Q: What does DFT-PBEsol give for tetragonal MoRh2Cu in I4/mmm, No. 139 (remark: doubtful: it relaxed to a cell whose proportions differ from the given one's by over 8%)?
A: The bulk modulus is 271 GPa.